Computed values

Task: estimate the r2SCAN+rVV10 result for Sc3Br7Cl [Cm].
Answer: main component Vzz of the EFG tensor at Cl -1.29 ×10²¹ V/m², EFG asymmetry parameter η at the Cl site 0.06, magnitude of CQ(Cl) 2.54 MHz and maximum chlorine nuclear quadrupole resonance (NQR) frequency 1.27 MHz

Task: estimate the r2SCAN result for ordered Hf₀.₅Zr₀.₅B₂ [P6/mmm].
Answer: main component Vzz of the EFG tensor at Hf 10.5 ×10²¹ V/m², EFG asymmetry parameter η at the Hf site 0.00, magnitude of CQ(Hf) 855 MHz, maximum hafnium nuclear quadrupole resonance (NQR) frequency 183 MHz, main component Vzz of the EFG tensor at Zr 4.13 ×10²¹ V/m² and EFG asymmetry parameter η at the Zr site 0.00

Task: estimate the r2SCAN result for CdGeO₅Sn [C2/c].
Answer: main component Vzz of the EFG tensor at Cd 16.8 ×10²¹ V/m², EFG asymmetry parameter η at the Cd site 0.69, main component Vzz of the EFG tensor at Sn -11.5 ×10²¹ V/m², EFG asymmetry parameter η at the Sn site 0.25, main component Vzz of the EFG tensor at Ge -2.87 ×10²¹ V/m² and EFG asymmetry parameter η at the Ge site 0.90

Task: estimate the r2SCAN result for BCa₂N₃Sr [P4/mmm].
Answer: main component Vzz of the EFG tensor at Sr 15.0 ×10²¹ V/m², EFG asymmetry parameter η at the Sr site 0.00, magnitude of CQ(Sr) 110 MHz, maximum strontium nuclear quadrupole resonance (NQR) frequency 18.4 MHz, main component Vzz of the EFG tensor at Ca -0.20 ×10²¹ V/m² and EFG asymmetry parameter η at the Ca site 0.00

Task: estimate the r2SCAN result for CoCrP [Pnma].
Answer: main component Vzz of the EFG tensor at Cr -2.16 ×10²¹ V/m², EFG asymmetry parameter η at the Cr site 0.14, magnitude of CQ(Cr) 7.82 MHz, maximum chromium nuclear quadrupole resonance (NQR) frequency 3.92 MHz, main component Vzz of the EFG tensor at Co 2.45 ×10²¹ V/m² and EFG asymmetry parameter η at the Co site 0.62

Task: estimate the r2SCAN result for ordered Mg₀.₅Zn₀.₅Cu [P4/mmm].
Answer: main component Vzz of the EFG tensor at Mg 0.00 ×10²¹ V/m², main component Vzz of the EFG tensor at Cu -0.31 ×10²¹ V/m², EFG asymmetry parameter η at the Cu site 0.00, magnitude of CQ(Cu) 1.63 MHz and maximum copper nuclear quadrupole resonance (NQR) frequency 0.817 MHz

Task: estimate the r2SCAN result for Cu₂Mg₂Zn [Immm].
Answer: main component Vzz of the EFG tensor at Mg -0.80 ×10²¹ V/m², EFG asymmetry parameter η at the Mg site 0.43, magnitude of CQ(Mg) 3.86 MHz, maximum magnesium nuclear quadrupole resonance (NQR) frequency 1.12 MHz, main component Vzz of the EFG tensor at Cu -4.44 ×10²¹ V/m² and EFG asymmetry parameter η at the Cu site 0.93

Task: estimate the r2SCAN+rVV10 result for KMgSe₃Y [Cmcm].
Answer: main component Vzz of the EFG tensor at Mg -1.15 ×10²¹ V/m², EFG asymmetry parameter η at the Mg site 0.01, magnitude of CQ(Mg) 5.52 MHz and maximum magnesium nuclear quadrupole resonance (NQR) frequency 1.66 MHz

Q: What does r2SCAN give for As₂MnRbRu [I4̄m2]?
A: The main component Vzz of the EFG tensor at Rb is -4.07 ×10²¹ V/m², the EFG asymmetry parameter η at the Rb site is 0.00, the magnitude of CQ(Rb) is 13.2 MHz, the maximum rubidium nuclear quadrupole resonance (NQR) frequency is 6.58 MHz, the main component Vzz of the EFG tensor at Mn is 4.47 ×10²¹ V/m² and the EFG asymmetry parameter η at the Mn site is 0.00.

Q: What does r2SCAN+rVV10 give for C₂₈H₂₈CuN₂O₈ [P1̄]?
A: The main component Vzz of the EFG tensor at N is -5.68 ×10²¹ V/m², the EFG asymmetry parameter η at the N site is 0.06, the magnitude of CQ(N) is 2.81 MHz, the maximum nitrogen nuclear quadrupole resonance (NQR) frequency is 2.15 MHz, the main component Vzz of the EFG tensor at Cu is -11.3 ×10²¹ V/m² and the EFG asymmetry parameter η at the Cu site is 0.19.

Task: estimate the r2SCAN result for Hf2Zr4C3S3 [C2/c].
Answer: main component Vzz of the EFG tensor at Hf 3.43 ×10²¹ V/m², EFG asymmetry parameter η at the Hf site 0.19, magnitude of CQ(Hf) 279 MHz and maximum hafnium nuclear quadrupole resonance (NQR) frequency 59.7 MHz

Q: What does r2SCAN give for H₆PtPu [R3̄m]?
A: The main component Vzz of the EFG tensor at H is 1.04 ×10²¹ V/m², the EFG asymmetry parameter η at the H site is 0.27, the magnitude of CQ(H) is 0.072 MHz and the maximum hydrogen nuclear quadrupole resonance (NQR) frequency is 0.059 MHz.

Q: What does r2SCAN give for AsKO₈V₂ [C2/m]?
A: The main component Vzz of the EFG tensor at K is -2.28 ×10²¹ V/m², the EFG asymmetry parameter η at the K site is 0.21, the magnitude of CQ(K) is 3.32 MHz, the maximum potassium nuclear quadrupole resonance (NQR) frequency is 1.67 MHz, the main component Vzz of the EFG tensor at V is -2.16 ×10²¹ V/m² and the EFG asymmetry parameter η at the V site is 0.68.

Task: estimate the r2SCAN result for HfPtZn₂ [Cmcm].
Answer: main component Vzz of the EFG tensor at Hf -10.1 ×10²¹ V/m², EFG asymmetry parameter η at the Hf site 0.76, magnitude of CQ(Hf) 821 MHz, maximum hafnium nuclear quadrupole resonance (NQR) frequency 165 MHz, main component Vzz of the EFG tensor at Zn 1.43 ×10²¹ V/m² and EFG asymmetry parameter η at the Zn site 0.45

Task: estimate the r2SCAN result for Ba₂IrO₆Pa [Fm3̄m].
Answer: main component Vzz of the EFG tensor at Ba 0.00 ×10²¹ V/m², main component Vzz of the EFG tensor at Pa 0.00 ×10²¹ V/m², main component Vzz of the EFG tensor at Ir 0.00 ×10²¹ V/m², main component Vzz of the EFG tensor at O 5.84 ×10²¹ V/m², EFG asymmetry parameter η at the O site 0.00 and magnitude of CQ(O) 3.62 MHz

Q: What does r2SCAN give for Au₅MgSc₄ [P4/mmm]?
A: The main component Vzz of the EFG tensor at Mg is -0.33 ×10²¹ V/m², the EFG asymmetry parameter η at the Mg site is 0.00, the magnitude of CQ(Mg) is 1.57 MHz and the maximum magnesium nuclear quadrupole resonance (NQR) frequency is 0.472 MHz.

Task: estimate the r2SCAN+rVV10 result for LaBi2Cu2O4Se2 [I4/mmm].
Answer: main component Vzz of the EFG tensor at La -13.8 ×10²¹ V/m², EFG asymmetry parameter η at the La site 0.00, magnitude of CQ(La) 68.9 MHz, maximum lanthanum nuclear quadrupole resonance (NQR) frequency 14.8 MHz, main component Vzz of the EFG tensor at Bi -19.9 ×10²¹ V/m² and EFG asymmetry parameter η at the Bi site 0.00

Task: estimate the r2SCAN+rVV10 result for NpSb₂Te₆Tl₃ [C2/m].
Answer: main component Vzz of the EFG tensor at Sb -3.43 ×10²¹ V/m², EFG asymmetry parameter η at the Sb site 0.22, magnitude of CQ(Sb) 45.1 MHz and maximum antimony nuclear quadrupole resonance (NQR) frequency 13.4 MHz

Q: What does r2SCAN+U give for FeO₆RuTi [P3̄1c]?
A: The main component Vzz of the EFG tensor at Ru is 0.45 ×10²¹ V/m², the EFG asymmetry parameter η at the Ru site is 0.00, the magnitude of CQ(Ru) is 5.06 MHz, the maximum ruthenium nuclear quadrupole resonance (NQR) frequency is 1.52 MHz, the main component Vzz of the EFG tensor at O is 6.44 ×10²¹ V/m² and the EFG asymmetry parameter η at the O site is 0.74.

Q: What does r2SCAN+rVV10 give for C₇H₂₀ClO₂PSi₂ [P1̄]?
A: The main component Vzz of the EFG tensor at P is -7.14 ×10²¹ V/m², the EFG asymmetry parameter η at the P site is 0.96, the main component Vzz of the EFG tensor at Cl is 24.6 ×10²¹ V/m², the EFG asymmetry parameter η at the Cl site is 0.02, the magnitude of CQ(Cl) is 48.7 MHz and the maximum chlorine nuclear quadrupole resonance (NQR) frequency is 24.3 MHz.

Task: estimate the r2SCAN result for Co₂Ge₃La₃ [Cmcm].
Answer: main component Vzz of the EFG tensor at Co 3.50 ×10²¹ V/m², EFG asymmetry parameter η at the Co site 0.91, magnitude of CQ(Co) 35.6 MHz and maximum cobalt nuclear quadrupole resonance (NQR) frequency 6.94 MHz

Task: estimate the r2SCAN result for F₆PaRb₂ [P4₂/mnm].
Answer: main component Vzz of the EFG tensor at Rb 2.78 ×10²¹ V/m², EFG asymmetry parameter η at the Rb site 0.65, magnitude of CQ(Rb) 8.99 MHz and maximum rubidium nuclear quadrupole resonance (NQR) frequency 4.80 MHz

Task: estimate the r2SCAN result for AlH₆LiNa₂ [R3̄].
Answer: main component Vzz of the EFG tensor at H 0.70 ×10²¹ V/m², EFG asymmetry parameter η at the H site 0.09, magnitude of CQ(H) 0.048 MHz and maximum hydrogen nuclear quadrupole resonance (NQR) frequency 0.037 MHz

Q: What does r2SCAN give for SnTi₆Zn₅ [Cmmm]?
A: The main component Vzz of the EFG tensor at Sn is -13.3 ×10²¹ V/m² and the EFG asymmetry parameter η at the Sn site is 0.04.